Crystal & Symmetry & System & Functional & Result \\
\hline
NbSSe & R3m & on the lattice of MoSSe & DFT (PBE) & electronic density of states at the Fermi level N(EF) 0.902 states/eV per atom; avg. Fermi velocity vF 2.549 10⁵ m/s \\
PbZnS2 & P3m1 & - & DFT (PBEsol) & cell volume per atom 25 Å3/atom \\
Zr₂WMoS₈ & Pm & +3% biaxial strain in the (001) plane & PBE+D3(BJ) & DOS near EF (about ±0.4 eV) 0.578 states/eV per atom; strain energy per atom 21.42 meV/atom; average of the two in-plane principal stresses (tension taken as positive) 5.883 GPa \\
RbLiTe₂ & P6₃/mmc & at 1.5 GPa & DFT (PBE) & cell volume per atom 36 Å3/atom \\
CrTaO₄ & Cmmm & -1% biaxial strain in the (001) plane & HSE06 hybrid DFT & total magnetic moment per atom 0.5 μB/atom \\
rock-salt AlAs & Fm3̄m & - & DFT-LDA & DOS near EF (about ±0.2 eV) 0.389 states/eV per atom; avg. Fermi velocity vF 7.575 10⁵ m/s; E − EZB 211.8 meV/atom \\
TiTaO₄ & R3̄m & - & WC & total magnetic moment per atom 0.2 μB/atom \\
WMo₂ReS₈ & P3m1 & - & PBE+D3(BJ) & DOS near EF (about ±0.4 eV) 0.254 states/eV per atom; degree of spin polarisation around EF 11.06 %; largest single-site spin moment (m_max) 0.245 Bohr magnetons \\